Simulation summary

silicon-I, interstitial Pt atom (Pt_i), in its lowest form at each charge / HSE06 (remark: a charge isn't stable at this strain) / E_f(ε) − E_f(0) for charge state q = +1 with EF at the VBM, biaxial strain ε = -2% in the (001) plane, most favorable orientation: 253 meV / E_f(ε) − E_f(0) for charge state q = +1 with EF at the VBM, biaxial strain ε = +2% in the (001) plane, most favorable orientation: -106 meV / formation energy at -1% strain under [110] uniaxial stress relative to the unstrained crystal, charge state +1, energetically most favourable orientation, Fermi level at the valence band maximum: 91 meV